Computed values

DFT-HSE06 gives a Ge-for-Al substitution (8-fold site) in HfNi4Al3 (space group R-3m) (1 in every 12 substituted) a density of states within about 0.4 eV of the Fermi level of 0.391 states/eV per atom.

HISS predicts that Ir3InAl2 (space group P4/mmm) has a density of states within about 0.4 eV of the Fermi level of 0.184 states/eV per atom.

SOGGA predicts that a neutral Al-on-Fe antisite in CaFe2Al3 (space group Cmcm) (24-atom cell) has a density of states within about 0.4 eV of the Fermi level of 0.649 states/eV per atom, a spin polarisation near the Fermi level of -18.68 %, a net spin moment of the cell of 9.386 μB and a largest spin moment on one atom of 1.792 μB.

r2SCAN+rVV10 gives a Bi-for-Hf substitution (next to 6 Te) in Hf2ZrSeTe5 (space group P3m1) (1 in every 8 substituted) a density of states within about 0.4 eV of the Fermi level of 0.227 states/eV per atom.

WC predicts that a Pd-for-Cu substitution in distrontium copper trioxide (space group Immm) (1 in every 5 substituted) has a density of states within about 0.4 eV of the Fermi level of 0.110 states/eV per atom.

DFT-r2SCAN gives La8SnSb3Te4 (space group R-3m) a density of states within about 0.4 eV of the Fermi level of 0.410 states/eV per atom.

TPSS predicts that ZrCu6Ga6 (space group Immm) has a density of states within about 0.4 eV of the Fermi level of 0.254 states/eV per atom.

HISS predicts that Ca2Y3S6 (space group C2/m) (remark: doubtful) has a density of states within about 0.4 eV of the Fermi level of 0.212 states/eV per atom.